Calculated properties

compound	system	method	remark	result
amorphous In-Ga-Zn-O (In:Ga:Zn = 4:2:3)	In atom (bonded to 6 O; 3.50 Å from the defect) at an O vacancy (charge 0; the missing O was bonded to 2 In and 1 Ga; nearest metals Ga at 1.6 Å, In at 1.8 Å, In at 1.9 Å, In at 3.1 Å and Ga at 3.3 Å)	LAK on r2SCAN geometries	such values missed their lab check, which had only other elements; a learned potential made the glass	quadrupole coupling C_Q of ¹¹⁵In 106 MHz
amorphous indium zinc oxide with an atomic In:Zn ratio of 1:3	In atom (bonded to 6 O; 3.82 Å from the defect) at an O vacancy (charge +2; the missing O was bonded to 1 In and 4 Zn; nearest metals Zn at 2.0 Å, Zn at 2.0 Å, In at 2.3 Å, Zn at 2.8 Å and Zn at 2.9 Å)	LAK on r2SCAN geometries	such values missed their lab check, which had only other elements; a learned potential made the glass; the sign means little, as η is near 1	quadrupole coupling C_Q of ¹¹⁵In 200 MHz
amorphous In-Ga-Zn-O (In:Ga:Zn = 2:1:1)	In atom (bonded to 6 O at 2.08 to 2.31 Å), sample 3, generated by quenching, no defect introduced	r2SCAN with semicore states	such values missed their lab check, which had only other elements; a learned potential made the glass	quadrupole coupling C_Q of ¹¹⁵In 153 MHz
amorphous In-Ga-Zn oxide (In:Ga:Zn = 3:1:2)	In atom (bonded to 5 O at 2.08 to 2.23 Å) (the lower in coupling of 2 such), defect-free, quenched sample 1	HSE06 on r2SCAN geometries	such values missed their lab check, which had only other elements; a learned potential made the glass	quadrupole coupling C_Q of ¹¹⁵In -138 MHz
amorphous In-Ga-Zn-O (In:Ga:Zn = 3:1:1)	In atom (bonded to 6 O; 2.65 Å from the defect) at interstitial H (charge +1; as a hydroxyl; nearest metals Zn at 2.5 Å, In at 2.7 Å, Zn at 2.7 Å, In at 2.8 Å and Zn at 2.8 Å)	HSE06 on r2SCAN geometries	such values missed their lab check, which had only other elements; a learned potential made the glass	quadrupole coupling C_Q of ¹¹⁵In 149 MHz
amorphous phase of InGaZnO4 (3 K/ps quench)	In atom (bonded to 6 O; 3.84 Å from the defect) at interstitial H (charge +1; as a hydroxyl; nearest metals Zn at 2.4 Å, Zn at 2.4 Å, In at 2.6 Å, Zn at 2.7 Å and In at 2.9 Å)	LAK on r2SCAN geometries	such values missed their lab check, which had only other elements; a learned potential made the glass	quadrupole coupling C_Q of ¹¹⁵In 247 MHz
amorphous In-Ga-Zn oxide (In:Ga:Zn = 5:1:6)	In atom (bonded to 6 O; to 5 O without the defect; 3.94 Å from the defect) at interstitial H (charge -1; as H on metal; nearest metals Zn at 1.7 Å, Zn at 1.8 Å, In at 2.6 Å, In at 2.9 Å and Ga at 3.0 Å)	LAK on r2SCAN geometries	such values missed their lab check, which had only other elements; a learned potential made the glass; usually not the lowest form at this charge	quadrupole coupling C_Q of ¹¹⁵In 337 MHz
amorphous In-Ga-Zn-O (In:Ga:Zn = 4:1:1)	In atom (bonded to 5 O and 1 H; to 6 O without the defect; 2.25 Å from the defect) at an O vacancy holding one H (charge +1; as H on metal; the missing O was bonded to 3 In and 1 Zn; nearest metals In at 2.0 Å, In at 2.2 Å, Zn at 2.3 Å, In at 2.4 Å and Zn at 3.2 Å)	LAK on r2SCAN geometries	such values missed their lab check, which had only other elements; a learned potential made the glass; the sign means little, as η is near 1	quadrupole coupling C_Q of ¹¹⁵In -248 MHz
In2O3 (amorphous)	In atom (bonded to 6 O at 2.11 to 2.32 Å), sample 2, generated by quenching, no defect introduced	r2SCAN with semicore states	such values missed their lab check, which had only other elements; a learned potential made the glass	quadrupole coupling C_Q of ¹¹⁵In 259 MHz
amorphous In-Ga-Zn-O (In:Ga:Zn = 1:4:1)	In atom (bonded to 6 O at 2.01 to 2.39 Å), sample 1, generated by quenching, no defect introduced	r²SCAN	such values missed their lab check, which had only other elements; a learned potential made the glass	quadrupole coupling C_Q of ¹¹⁵In -326 MHz; field-gradient asymmetry η 0.74
amorphous indium zinc oxide with an atomic In:Zn ratio of 5:1	In atom (neighbours O at 2.02, 2.08, 2.13, 2.14 and 2.28 Å; nearest metal Zn at 3.03 Å; 2.6 Å from the defect) at an O vacancy (charge +2; the missing O was bonded to 4 In; nearest metals In at 2.3 Å, In at 2.5 Å, In at 2.6 Å, In at 2.7 Å and Zn at 3.2 Å)	r²SCAN	such values missed their lab check, which had only other elements; a learned potential made the glass	quadrupole coupling C_Q of ¹¹⁵In -207 MHz; field-gradient asymmetry η 0.65
amorphous In-Ga-Zn-O (In:Ga:Zn = 10:1:1)	In atom (bonded to 5 O at 2.03 to 2.23 Å), sample 4, generated by quenching, no defect introduced	r²SCAN	such values missed their lab check, which had only other elements; a learned potential made the glass	quadrupole coupling C_Q of ¹¹⁵In 82 MHz; field-gradient asymmetry η 0.78
amorphous In-Ga-Zn oxide (In:Ga:Zn = 5:1:3)	In atom (neighbours O at 2.06, 2.13, 2.15, 2.17 and 2.20 Å; nearest metal In at 3.19 Å; 2.5 Å from the defect) at interstitial H (charge +1; as a hydroxyl; nearest metals In at 2.5 Å, In at 2.7 Å, Zn at 2.8 Å, In at 2.9 Å and In at 3.0 Å)	HSE06 on r2SCAN geometries	such values missed their lab check, which had only other elements; a learned potential made the glass	quadrupole coupling C_Q of ¹¹⁵In 196 MHz; field-gradient asymmetry η 0.81
amorphous In-Zn oxide (In:Zn = 1:1)	In atom (bonded to 5 O; 3.06 Å from the defect) at an O vacancy holding two H (charge 0; as two H on metals; the missing O was bonded to 2 In and 1 Zn; nearest metals Zn at 1.9 Å, In at 2.0 Å, In at 2.1 Å, In at 3.1 Å and In at 3.4 Å)	r²SCAN	such values missed their lab check, which had only other elements; a learned potential made the glass; includes a lasting rearrangement of the glass	quadrupole coupling C_Q of ¹¹⁵In 241 MHz; field-gradient asymmetry η 0.69
amorphous In-Ga-Zn-O (In:Ga:Zn = 1:1:2)	In atom (bonded to 5 O at 2.09 to 2.19 Å), sample 5, generated by quenching, no defect introduced	r2SCAN with semicore states	such values missed their lab check, which had only other elements; a learned potential made the glass	quadrupole coupling C_Q of ¹¹⁵In 236 MHz
amorphous In-Ga-Zn oxide (In:Ga:Zn = 1:3:2)	In atom (bonded to 5 O; 3.98 Å from the defect) at an O vacancy holding two H (charge +2; as one H on metal and a hydroxyl; the missing O was bonded to 2 In, 1 Ga and 1 Zn; nearest metals Ga at 1.7 Å, In at 2.2 Å, Zn at 2.6 Å, In at 2.7 Å and Ga at 3.7 Å)	LAK on r2SCAN geometries	such values missed their lab check, which had only other elements; a learned potential made the glass	quadrupole coupling C_Q of ¹¹⁵In -91 MHz
amorphous indium zinc oxide with an atomic In:Zn ratio of 2:1	In atom (bonded to 5 O at 2.05 to 2.20 Å), sample 2, generated by quenching, no defect introduced	r²SCAN	such values missed their lab check, which had only other elements; a learned potential made the glass	quadrupole coupling C_Q of ¹¹⁵In 314 MHz; field-gradient asymmetry η 0.58
amorphous In-Ga oxide (In:Ga = 3:1)	In atom (with a share of the trapped electrons; neighbours O at 2.04, 2.11 and 2.16 Å; nearest metal In at 2.84 Å; 3.18 Å from the defect) at interstitial H (charge -1; as a hydroxyl; nearest metals In at 2.6 Å, In at 2.6 Å, In at 2.7 Å, Ga at 2.8 Å and Ga at 2.9 Å)	LAK on r2SCAN geometries	such values missed their lab check, which had only other elements; a learned potential made the glass; it may ionize in a larger cell; metals trap two of the electrons, and in HSE06 such forms are almost never as stable as charge +1	quadrupole coupling C_Q of ¹¹⁵In 292 MHz; field-gradient asymmetry η 0.51
amorphous In-Ga oxide (In:Ga = 1:2)	In atom (neighbours O at 2.12, 2.15, 2.16 and 2.26 Å; H at 1.77 Å; nearest metal Ga at 2.99 Å; 1.77 Å from the defect) at interstitial H (charge -1; as H on metal; nearest metals In at 1.8 Å, Ga at 1.9 Å, Ga at 3.2 Å, In at 3.3 Å and Ga at 3.7 Å)	r²SCAN	such values missed their lab check, which had only other elements; a learned potential made the glass; usually not the lowest form at this charge	quadrupole coupling C_Q of ¹¹⁵In -211 MHz; field-gradient asymmetry η 0.55
amorphous indium zinc oxide with an atomic In:Zn ratio of 1:2	In atom (bonded to 5 O at 2.06 to 2.30 Å), sample 2, generated by quenching, no defect introduced	LAK on r2SCAN geometries	such values missed their lab check, which had only other elements; a learned potential made the glass	quadrupole coupling C_Q of ¹¹⁵In -163 MHz
amorphous indium gallium oxide with an atomic In:Ga ratio of 1:1	In atom (bonded to 7 O; 3.89 Å from the defect) at interstitial H (charge -1; as H on metal; nearest metals Ga at 1.7 Å, In at 2.0 Å, In at 2.7 Å, Ga at 3.0 Å and In at 3.6 Å)	r²SCAN	such values missed their lab check, which had only other elements; a learned potential made the glass; usually not the lowest form at this charge	quadrupole coupling C_Q of ¹¹⁵In -350 MHz; field-gradient asymmetry η 0.36
amorphous In-Ga-Zn-O (In:Ga:Zn = 2:1:2)	In atom (bonded to 5 O; to 6 O without the defect; 2.44 Å from the defect) at an O vacancy (charge +2; the missing O was bonded to 2 In and 2 Zn; nearest metals In at 2.4 Å, Zn at 2.7 Å, In at 2.8 Å, Zn at 3.2 Å and In at 3.6 Å)	r²SCAN	such values missed their lab check, which had only other elements; a learned potential made the glass; includes a lasting rearrangement of the glass	quadrupole coupling C_Q of ¹¹⁵In -221 MHz; field-gradient asymmetry η 0.14